crystal & symmetry & case & method & remark & result \\
\hline
Sc$_6$Al$_2$N & Fm-3m & point defect $\mathrm{H_{i}}^{0}$, periodic cell with 36 atoms & HLE17 & - & electronic DOS in a window of about ±0.4 eV centered on the Fermi energy 0.912 states/eV per atom \\
YAu$_2$Si$_2$ & I4/mmm & point defect $\mathrm{Al_{Si}}$, substituted fraction x = 1/10 & HSE12 & - & electronic DOS in a window of about ±0.4 eV centered on the Fermi energy 0.209 states/eV per atom \\
Mg$_2$HgHf$_3$Ti$_3$Ag$_3$ & Cmm2 & - & DFT-HSE06 & - & electronic DOS in a window of about ±0.4 eV centered on the Fermi energy 0.372 states/eV per atom; enthalpy of mixing ΔH$_{mix}$ from the P4mm end members MgHfTiAg and HgHfTiAg -22.03 meV per atom \\
Sr2PdAuZn2 & Pmc21 & - & r2SCAN+D3(BJ) & - & electronic DOS in a window of about ±0.4 eV centered on the Fermi energy 0.492 states/eV per atom; enthalpy of mixing ΔH$_{mix}$ from the Pnma end members SrPdZn and SrAuZn 4.051 meV per atom \\
SrMg$_2$AuGa & I4mm & point defect $\mathrm{Au_{Ga}}^{0}$, periodic cell with 25 atoms & OFR2 & - & electronic DOS in a window of about ±0.4 eV centered on the Fermi energy 0.536 states/eV per atom \\
ZrTi$_3$Zn$_8$ & P3m1 & point defect $\mathrm{Cd_{Zn}}$ (site 1 of 4), substituted fraction x = 1/24 & r2SCAN+D3(BJ) & - & electronic DOS in a window of about ±0.4 eV centered on the Fermi energy 0.435 states/eV per atom; spin polarization around the Fermi energy -7.60 %; net magnetic moment of the simulation cell (spin only) 16.12 Bohr magnetons; maximum local spin moment 1.389 Bohr magnetons \\
W$_2$Ir$_9$Pd & P4/mmm & point defect $\mathrm{Cu_{Pd}}$, substituted fraction x = 1/4 & r2SCAN+SOC & - & electronic DOS in a window of about ±0.4 eV centered on the Fermi energy 0.621 states/eV per atom \\
YB$_4$ & P4/mbm & point defect $\mathrm{P_{B}}$ (site 1 of 3), substituted fraction x = 1/32 & DFT-r2SCAN & - & electronic DOS in a window of about ±0.4 eV centered on the Fermi energy 0.124 states/eV per atom \\
Ba$_2$Ag$_4$BiAs$_3$ & P-4m2 & point defect $\mathrm{Bi_{As}}^{0}$ (5-fold site), periodic cell with 30 atoms & BEEF-vdW & - & electronic DOS in a window of about ±0.4 eV centered on the Fermi energy 0.295 states/eV per atom \\
Co3Si & P63/mmc & Mo substituting for Si, 1 in 6 & OFR2 & doubtful: a missing or small moment may come from starting with too little spin, or none & electronic DOS in a window of about ±0.4 eV centered on the Fermi energy 1.199 states/eV per atom \\
Sr5Pd2Ag & Fmmm & neutral N interstitial, 32-atom cell & DFT-r2SCAN & - & electronic DOS in a window of about ±0.4 eV centered on the Fermi energy 0.533 states/eV per atom \\
Ta2NbN3 & P63/mmc & neutral B interstitial, 48-atom cell & DFT-r2SCAN & - & electronic DOS in a window of about ±0.4 eV centered on the Fermi energy 0.292 states/eV per atom \\
TiAu$_2$ & I4/mmm & - & AM05 & - & electronic DOS in a window of about ±0.4 eV centered on the Fermi energy 0.756 states/eV per atom; spin polarization around the Fermi energy 15.93 %; maximum local spin moment 0.220 Bohr magnetons \\
SrPt$_2$CuSi$_2$ & P-3m1 & point defect $\mathrm{Pb_{Si}}$, substituted fraction x = 1/8 & r2SCAN+SOC & - & electronic DOS in a window of about ±0.4 eV centered on the Fermi energy 0.326 states/eV per atom \\
Zr$_4$FeCu$_3$ & P4/mmm & - & DFT-r2SCAN & - & electronic DOS in a window of about ±0.4 eV centered on the Fermi energy 0.812 states/eV per atom; spin polarization around the Fermi energy -8.26 %; maximum local spin moment 1.851 Bohr magnetons \\
TiPd$_2$ & I4/mmm & point defect $\mathrm{Hf_{Ti}}$, substituted fraction x = 1/9 & N12 & - & electronic DOS in a window of about ±0.4 eV centered on the Fermi energy 0.660 states/eV per atom \\
Sc$_2$IrInO$_8$ & Cmmm & - & r2SCAN+rVV10 & - & electronic DOS in a window of about ±0.4 eV centered on the Fermi energy 0.411 states/eV per atom \\
CaAu$_7$ & Fm-3m & - & TPSS & - & electronic DOS in a window of about ±0.4 eV centered on the Fermi energy 0.335 states/eV per atom \\
TiGe$_2$ & P6$_2$22 & - & vdW-DF-cx & - & electronic DOS in a window of about ±0.4 eV centered on the Fermi energy 0.460 states/eV per atom \\
La$_5$Sn$_3$Br & P6$_3$/mcm & point defect $\mathrm{V_{La}}^{0}$ (7-fold site), periodic cell with 36 atoms & HSEsol & - & electronic DOS in a window of about ±0.4 eV centered on the Fermi energy 0.570 states/eV per atom \\
YNi$_4$As$_2$ & P4$_2$/mnm & point defect $\mathrm{V_{As}}^{0}$, periodic cell with 28 atoms & DFT-r2SCAN & - & electronic DOS in a window of about ±0.4 eV centered on the Fermi energy 0.790 states/eV per atom \\
Nb$_5$Si$_4$ & P6$_3$/mcm & point defect $\mathrm{Pb_{Si}}$ (8-fold site), substituted fraction x = 1/16 & DFT-PBEsol & - & electronic DOS in a window of about ±0.4 eV centered on the Fermi energy 0.590 states/eV per atom \\
ScHfTe$_4$ & P2/m & - & r2SCAN+SOC & - & electronic DOS in a window of about ±0.4 eV centered on the Fermi energy 0.374 states/eV per atom \\
Ta$_4$IrCo & P4/mcc & - & DFT-PBEsol & - & electronic DOS in a window of about ±0.4 eV centered on the Fermi energy 0.863 states/eV per atom \\
MoPt$_9$In$_2$ & P4/mmm & point defect $\mathrm{V_{Pt}}^{0}$ (site 2 of 4), periodic cell with 24 atoms & BEEF-vdW & - & electronic DOS in a window of about ±0.4 eV centered on the Fermi energy 0.632 states/eV per atom \\
LiCo$_6$Ge$_6$ & P6/mmm & - & SOGGA & - & electronic DOS in a window of about ±0.4 eV centered on the Fermi energy 0.778 states/eV per atom \\
NbVW$_2$ & F-43m & point defect $\mathrm{Nb_{W}}^{0}$ (next to 4 V and 4 W), periodic cell with 32 atoms & DFT-PBEsol & - & electronic DOS in a window of about ±0.4 eV centered on the Fermi energy 0.873 states/eV per atom \\
Sc$_4$GeTe$_4$ & C2/m & point defect $\mathrm{Sb_{Te}}$ (4-fold site), substituted fraction x = 1/24 & DFT (LDA) & - & electronic DOS in a window of about ±0.4 eV centered on the Fermi energy 0.223 states/eV per atom \\
TiPd$_3$ & I4/mmm & - & vdW-DF-cx & - & electronic DOS in a window of about ±0.4 eV centered on the Fermi energy 0.662 states/eV per atom \\
Cu$_4$O$_3$ & I4$_1$/amd & point defect $\mathrm{P_{O}}$ (site 1 of 2), substituted fraction x = 1/12 & DFT (LDA) & - & electronic DOS in a window of about ±0.4 eV centered on the Fermi energy 0.393 states/eV per atom; net magnetic moment of the simulation cell (spin only) 0.000 Bohr magnetons; maximum local spin moment 0.000 Bohr magnetons \\
Mo$_3$Al$_8$ & C2/m & - & AM05 & - & electronic DOS in a window of about ±0.4 eV centered on the Fermi energy 0.200 states/eV per atom \\
PdAu$_5$In$_2$ & Pbam & point defect $\mathrm{Ag_{In}}$, substituted fraction x = 1/8 & DFT-PBEsol & - & electronic DOS in a window of about ±0.4 eV centered on the Fermi energy 0.354 states/eV per atom \\